O adsorbed on clean ZrN(100), coverage 4.8 nm⁻² (0.84 nm² supercell) was studied in r²SCAN+rVV10 (remark: a rebuilt layer, which a real surface needn't reach; from a provisional projection), where its mean O-Zr ICOHP (added O bonded to 2 Zr) equals -6.73 eV and its mean O-Zr bond order ICOBI (added O bonded to 2 Zr) equals 0.95.